Calculated properties

Task: estimate the r2SCAN+rVV10 result for orthorhombic magnesium beryllium carbide MgBe3C8 (Immm).
Answer: average nearest-neighbor distance around Be (CN = 2) 1.832 Å